optPBE-vdW predicts that Pb2HgBr4 (C2/m) has a computed bandgap of 1.6 eV.

r2SCAN predicts that the (100) surface of TaNbIn (I4mm) (8.7 Å film) has an average DOS within approximately ±0.2 eV of the Fermi level of 1.028 states/eV per atom.